First-principles data

compound  case  functional  remark  initial-state Zn 1s core-level shift (CLS) from the mean Zn binding energy in the defect-free film [eV]  Zn 1s BE shift (initial state only, same atom, defective minus pristine) [eV]
amorphous phase of InGaZnO4 (3 K/ps quench)  Zn atom (bonded to 5 O; 3.13 Å from the defect) at interstitial H (charge -1; as H on metal; nearest metals Zn at 1.8 Å, Zn at 2.0 Å, Ga at 2.0 Å, Ga at 2.8 Å and Zn at 3.1 Å)  DFT-r2SCAN  not checked against measurements; a learned potential made the glass; usually not the lowest form at this charge; without the cell's charged background, about 0.2 eV higher per unit of positive charge; with the core hole its sign may differ  0.04  0.06